## monoclinic Pb2SnCd3As3Sb3 (Cm)
vdW-DF3-opt1 results
remark: doubtful: it includes the strain energy of another functional's geometry
energy of mixing from CdSnAsSb and CdPbAsSb in the R3m structure: -0.709 meV/atom